Calculated properties

[the try's gap plus its shift to 300 K, by r²SCAN's harmonic phonons, and in part a learned potential's expansion of a structure that it relaxed and DFT didn't] hexagonal CaAs2O6 (P6_3/mcm, #193): band gap at 300 K using r2SCAN phonons = 3.56 eV
[r²SCAN+rVV10] rhombohedral ScSiSe3 (R-3, #148): E_form = -1.22 eV/atom
[HSE06+D3] Sc2SiI2 (R-3m): calculated lowest direct bandgap = 0.93 eV, crystallographic density Dx = 4.67 g/cc, energy above the convex hull of competing phases = 26 meV/atom
[r2SCAN] rhombohedral ScTi4Ni4CuGe5 (R3m, #160), temperature: 300: lattice thermal conductivity along the c axis at 300 K (BTE, r2SCAN) = 11.32 W/(m·K), lattice thermal conductivity enhancement on isotopic purification at 300 K (r2SCAN) = 7.3 %